DFT results

Compound, Symmetry, Method, Result
Fr₂RbF₃, "Immm, orthorhombic", r²SCAN, electric field gradient Vzz at Fr 6.84 ×10²¹ V/m²; ηQ(Fr) 0.25; electric field gradient Vzz at Rb -3.60 ×10²¹ V/m²; ηQ(Rb) 0.71; absolute value of eQV_zz/h at the rubidium nucleus 11.6 MHz; highest nuclear quadrupole resonance frequency of rubidium 6.27 MHz
La₂Au₇Al₁₂, "P-3, trigonal", r²SCAN, ε2^inter(3 eV) 15; ε2^inter(5 eV) 5.8